Simulation summary

With HSE06 hybrid DFT, we obtain for NiCuAs (space group P4/nmm, No. 129) a calculated Eg of 0.00 eV.
With r2SCAN meta-GGA, we obtain for Zn₃N₂ (trizinc dinitride) (space group C2/m, No. 12) (remark: without LO-TO splitting) an ω_max(Γ) of 596 1/cm.
With DFT (PBEsol), we obtain for Hg₅Se₄Te (space group R3m, No. 160) (uniaxially strained by -2.4% along [0001]) an atomic volume of 29.7 Å³ per atom.
Calculations on Co₃Ge₂ (space group R-3m, No. 166) with r²SCAN+rVV10 yield a net spin moment of 0.56 μB per atom.
With HSE06 hybrid DFT, we obtain for Ru₂NiAl₃ (space group P-3m1, No. 164) (at 5 gigapascals) a lowest q = 0 optical phonon frequency ν_opt (minus sign if imaginary) of 212.2 1/cm.
With r2SCAN meta-GGA, we obtain for LuY₂Cu (space group P4/mmm, No. 123) an atomic volume of 26.3 Å³ per atom.
With HSE06 hybrid DFT, we obtain for β-tellurium(VI) oxide ((11-20) in-plane biaxial strain of -4.5%, no out-of-plane cell relaxation) a calculated direct band gap of 3.665 eV.
Calculations on Ru₃GeSi₂ (space group P4/mmm, No. 123) with DFT-LDA (remark: doubtful: it includes the strain energy of another functional's geometry) yield an E_form of -0.53 eV atom⁻¹.
Calculations on Ca₂LaInN (space group P4/mmm, No. 123) with HISS yield a lowest q = 0 optical phonon frequency ν_opt (minus sign if imaginary) of 51.75 1/cm.
Calculations on BaHfP₂O₈ (space group P-3m1, No. 164) with r²SCAN+D3(BJ) yield an atomic volume of 14.8 Å³ per atom.
With DFT (PBEsol), we obtain for ScCu₃In₂O₆ (space group P-3m1, No. 164) an atomic volume of 13.3 Å³ per atom.
Calculations on ScAlN₂ (space group P4/mmm, No. 123) (at 4.5 gigapascals) with DFT (PBEsol) yield a lowest q = 0 optical phonon frequency ν_opt (minus sign if imaginary) of 211.5 1/cm.